Calculated properties

hybrid DFT (HSE06) gives Sn2PbGe2STe4 [P1] (remark: doubtful: it includes the strain energy of another functional's geometry) a formation energy referenced to the Cm phases of Sn2Ge3STe4 and Sn2Pb3STe4 of -3.674 meV/atom.